Simulation summary

## Ge(111) capped by a monolayer of H, one on each topmost Ge, etch step (*Ge)3Ge(NH2) + HF(g) → (*Ge)2GeF(NH2) + *GeH (HF breaking the Ge-Ge back bond), A = 1.25 nm² per surface cell
r²SCAN+rVV10 results
interatomic Ge-F distance in the activated complex (bond made by the reaction): 2.05 Å
interatomic Ge-H distance in the activated complex (bond made by the reaction): 1.75 Å
r(F-H) at the TS, bond broken: 1.17 Å
r‡(Ge-Ge), bond cleaved in the reaction: 3.16 Å
lower bound on the imaginary-mode wavenumber of the transition state: 695 cm⁻¹